Calculated properties

| Crystal | Symmetry | System | Method | Result |
|---|---|---|---|---|
| Sn<sub>3</sub>CGe<sub>2</sub> | No. 119 | under uniaxial strain of +3% in the [110] direction | PET-OMAD-S (machine-learned potential) | strain energy 4.011 meV per atom; uniaxial stress (+ tensile, − compressive) 1.881 GPa |
| TiCoNi<sub>2</sub>Al<sub>2</sub> | No. 156 | - | DFT-PBE | volume 12.4 Å3/atom |
| MnBi<sub>2</sub>Te<sub>4</sub> | - | nanosheet | DFT-PBEsol | electron affinity 4.16 eV |
| LiWO3 | Pm-3m | - | PBE+U | volume 11.8 Å3/atom |